Computed values

r2SCAN+rVV10 run on Zn2NiTi3 (P-3m1, No. 164), (10-13) facet finished: specific surface energy = 2.16 J/m2
r2SCAN+rVV10 run on CuBaTe2 (P4/nmm, No. 129), (1 1 1) facet finished: specific surface energy = 0.43 J/m2
DFT-r2SCAN run on TiTaAl6 (P4/mmm), (113) surface finished: specific surface energy = 1.92 J/m2
DFT-r2SCAN run on Lu2Mn12P7 (P-6), (21-30) surface finished: specific surface energy = 1.64 J/m2
r2SCAN+rVV10 run on MoCa3O6 (R-3, No. 148), (11-20) facet finished: specific surface energy = 1.10 J/m2
DFT-r2SCAN run on antiperovskite InTi3C (Pm-3m, No. 221), (1 0 0) facet finished: specific surface energy = 1.98 J/m2
r2SCAN+rVV10 run on CdBaGeTe4 (Ama2, No. 40), (3 1 1) facet finished: specific surface energy = 0.43 J/m2
DFT-r2SCAN run on YRbS2 (R-3m, No. 166), (0001) facet finished: specific surface energy = 0.53 J/m2
DFT-r2SCAN run on MAX-phase niobium germanium carbide, (10-12) facet finished: specific surface energy = 2.21 J/m2
DFT-r2SCAN run on LaPt2Zn4 (P42/mnm), (221) surface finished: specific surface energy = 1.19 J/m2
DFT-r2SCAN run on BaMg6O17P4 (R-3m, No. 166), (11-26) facet (remark: perhaps lowered by a distortion) finished: specific surface energy = 0.80 J/m2
DFT-r2SCAN run on Gd4CCl5 (C2/m, No. 12), (4 0 1) facet finished: specific surface energy = 0.28 J/m2
DFT-r2SCAN run on Zn16Cu7Hf6 (Fm-3m, No. 225), (1 1 1) facet finished: specific surface energy = 1.67 J/m2
DFT-r2SCAN run on CaSr3Si2O8 (C2/c, No. 15), (0 0 1) facet (remark: may be polar) finished: specific surface energy = 1.96 J/m2
DFT-r2SCAN run on GaNb4C3 (P6_3/mmc, No. 194), (0001) facet finished: specific surface energy = 2.34 J/m2
DFT-r2SCAN run on Ga2Fe5Mn5 (C2/m, No. 12), (3 1 -3) facet finished: specific surface energy = 1.81 J/m2
r2SCAN+D4 run on Ge2Te3 (C2/m, No. 12), (0 0 1) facet finished: specific surface energy = 0.10 J/m2
r2SCAN+D4 run on AgHgBr3 (C2/m), (11-1) surface (remark: perhaps lowered by a distortion) finished: specific surface energy = 0.18 J/m2
r2SCAN+rVV10 run on ZnEr2S4 (Pnma, No. 62), (1 0 1) facet finished: specific surface energy = 0.86 J/m2
DFT-r2SCAN run on GaCo2Ho2 (Immm, No. 71), (0 1 1) facet finished: specific surface energy = 1.43 J/m2
DFT-r2SCAN run on Na3CaTbMo4O16 (P-1), (-111) surface finished: specific surface energy = 0.49 J/m2
DFT-r2SCAN run on nickel(III) oxide (Ni2O3) (R-3c, No. 167), (01-12) facet finished: specific surface energy = 1.13 J/m2
DFT-r2SCAN run on SnHfCu2 (P6_3/mmc, No. 194), (10-11) facet finished: specific surface energy = 1.51 J/m2
DFT-r2SCAN run on SmFe4Co (P-6m2), (21-32) surface finished: specific surface energy = 2.03 J/m2
DFT-r2SCAN run on MgMoO4 (P-1), (11-1) surface finished: specific surface energy = 0.71 J/m2
RPBE run on Cu5Sn2Te7 (C2), (31-1) surface finished: specific surface energy = 0.21 J/m2
DFT-r2SCAN run on Sn2Ca6NF (Fm-3m, No. 225), (3 3 1) facet (remark: may be polar) finished: specific surface energy = 0.90 J/m2
DFT-r2SCAN run on AlZn2V (P4/mmm, No. 123), (2 2 1) facet finished: specific surface energy = 1.70 J/m2
DFT-r2SCAN run on T2-phase Ta5GeB2, (1 1 2) facet finished: specific surface energy = 3.17 J/m2
DFT-r2SCAN run on corundum-type titanium(III) oxide (R-3c, No. 167), (0001) facet finished: specific surface energy = 1.84 J/m2
r2SCAN+rVV10 run on indium monotelluride-II, (2 1 0) facet finished: specific surface energy = 0.45 J/m2
DFT-r2SCAN run on PdNd4O7 (P-1, No. 2), (1 0 0) facet finished: specific surface energy = 0.89 J/m2